Computed values

Within r2SCAN, a Fe gate on a-HfO2 (remark: a learned potential made the glass; this method failed a lab check: effective work function on HfO₂) is found to have an effective work function of 4.15 eV.

an IrSn gate on a-ZrO2 was studied in r2SCAN (remark: a learned potential made the glass; this method failed a lab check: effective work function on HfO₂), where its effective work function equals 4.33 eV.

Within r2SCAN, Ir3Al on amorphous ZrO2 (remark: a learned potential made the glass; this method failed a lab check: effective work function on HfO₂) is found to have an effective work function of 4.53 eV.

Pd on amorphous Al2O3 was studied in r2SCAN (remark: a learned potential made the glass; this method failed a lab check: effective work function on HfO₂), where its effective work function equals 5.03 eV.

a Re gate on a-HfSiO4 was studied in r2SCAN (remark: a learned potential made the glass; this method failed a lab check: effective work function on HfO₂), where its effective work function equals 4.44 eV.

a Ba3Pt gate on a-HfO2 was studied in r2SCAN (remark: a learned potential made the glass; this method failed a lab check: effective work function on HfO₂), where its effective work function equals 3.23 eV.

Within r2SCAN, a CoLa gate on a-SiO2 (remark: a learned potential made the glass) is found to have an effective work function of 2.90 eV, a work function of the parted electrode of 2.62 eV and a unrelaxed work of separation of 2.03 J/m².

Within r2SCAN, CaPt on amorphous ZrO2 (remark: a learned potential made the glass; this method failed a lab check: effective work function on HfO₂) is found to have an effective work function of 3.63 eV.

an IrLu gate on a-ZrO2 was studied in r2SCAN (remark: a learned potential made the glass; this method failed a lab check: effective work function on HfO₂), where its effective work function equals 3.65 eV.

Pt3Ir on amorphous Al2O3 was studied in r2SCAN (remark: a learned potential made the glass; this method failed a lab check: effective work function on HfO₂), where its effective work function equals 5.33 eV.

Within r2SCAN, an Ir3Pt gate on a-SiO2 (remark: a learned potential made the glass) is found to have an effective work function of 5.13 eV, a work function of the parted electrode of 5.26 eV and a unrelaxed work of separation of 0.632 J/m².

a Pt3Au gate on a-HfO2 was studied in r2SCAN (remark: a learned potential made the glass; this method failed a lab check: effective work function on HfO₂), where its effective work function equals 5.06 eV.